Computed values

band alignment in G0W0 (on r2SCAN's bands) gives the (010) facet of Cs<sub>2</sub>Ag<sub>2</sub>ZrTe<sub>4</sub> (C222) a G0W0 ionization potential of 3.25 eV and an electron affinity χ at the G_0W_0 level of 0.84 eV.